Calculated properties

Fe3CoPdMn (space group P3m1)
functional: DFT-PBEsol
G_H: 66.50 GPa
polycrystalline Young's modulus (Hill): 173.4 GPa
c11: 250.4 GPa
c12: 97.85 GPa
c13: 89.09 GPa
c33: 271.2 GPa

MgSn2PbTe4 (space group P2/m)
functional: BEEF-vdW
G_H: 22.52 GPa
polycrystalline Young's modulus (Hill): 56.42 GPa
VRH Poisson's ratio: 0.253
polycrystalline longitudinal elastic wave velocity v_l: 3.331 km/s
aggregate shear-wave velocity V_S: 1.915 km/s

rubidium beryllium arsenide (RbBe4As3) (space group P4/mmm), cell parameters taken from CsBe4As3
functional: DFT (LDA)
G_H: 30.88 GPa
polycrystalline Young's modulus (Hill): 74.84 GPa
c11: 134.7 GPa
c12: 3.30 GPa
c13: 15.59 GPa

In3AlNAs3 (space group P3m1)
functional: MACE-MPA-0 (machine-learned potential)
G_H: 26.02 GPa
polycrystalline Young's modulus (Hill): 69.15 GPa
c11: 104.7 GPa
c12: 54.91 GPa
c13: 41.91 GPa
c33: 119.2 GPa